r2SCAN with HSE06 band edges run on lithium hexafluorotantalate in R-3, No. 148, tantalum on the lithium site finished: trap level Et − Ev (4+/3+) = 4.23 eV, trap depth Ec − Et (4+/3+) = 4.39 eV, trap level Et − Ev (3+/2+) = 5.43 eV, trap depth Ec − Et (3+/2+) = 3.18 eV, trap level Et − Ev (2+/+) = 6.58 eV, trap depth Ec − Et (2+/+) = 2.03 eV
r2SCAN+rVV10 with HSE06 band edges run on K2GeSe3 in P-1, No. 2, barium incorporated on the potassium sublattice, 2i position, fractional coordinates 0.1, 0.2, 0.12 finished: N_unpaired (q = +1) = 0.00, N_unpaired (q = 0) = 1, N_unpaired (q = -1) = 0.00
r2SCAN+rVV10 with HSE06 band edges run on Ag3SbSe2S2 in C2, Sb on Ag's site, site 2a at 0 0 0, in the growth that favours it most (remark: further charges may be stable; From another starting structure this defect rearranged the whole cell, so a lower form exists, its energies are upper limits, and its levels may be wrong) finished: formation energy with the Fermi level at midgap = 1.43 eV
DFT (r2SCAN) run on Bi2(SO4)3 in C2/c finished: energy above the convex hull = 0.0 meV atom⁻¹, cohesion energy = 4.26 eV atom⁻¹, crystallographic density Dx = 4.83 g/cm^3, formation energy per atom including spin-orbit coupling = -1.399 eV atom⁻¹; vs measured: Bi2(SO4)3 (phase not stated): density = 5.08 g/cm³, formation enthalpy = -2544.3 kJ/mol, or -1.5512 eV/atom (298 K)
DD-RSH-CAM run on Sn2TeS3 in C2/m, Al on Sn's site, site 4i at 0.25 0 0.5 finished: trap level Et − Ev (+/0) = 0.03 eV, trap depth Ec − Et (+/0) = 1.19 eV, trap level Et − Ev (0/−) = 0.42 eV, trap depth Ec − Et (0/−) = 0.81 eV
DFT (r2SCAN) run on ZnTe in F-43m, Al migration by the vacancy mechanism, zinc-blende, on Zn's site, paired with a vacancy of Zn, charge -1 finished: 3D migration barrier = 1.51 eV, max. ETS over solute jumps = 1.51 eV
PBE0 run on HfZrO4 in Pc, La on Zr's site next to Ti on Hf's site, an ordered alloy finished: association energy (La_Zr^{×} + Ti_Hf^{×} → (La_Zr-Ti_Hf)^{×}, positive means attraction) = 0.37 eV, association energy (La_Zr′ + Ti_Hf^{×} → (La_Zr-Ti_Hf)′, positive means attraction) = 0.25 eV, association energy (La_Zr′ + Ti_Hf′ → (La_Zr-Ti_Hf)′′, positive means attraction) = 0.04 eV, association energy (La_Zr′ + Ti_Hf′′ → (La_Zr-Ti_Hf)′′′, positive means attraction) = -0.17 eV
r2SCAN with HSE06 band edges run on stannite CZTS, zinc on the tin site, at the defect's most favorable μ limit (remark: further charges may be stable) finished: ΔEf(q = -2) with the Fermi energy at the VBM = 2.62 eV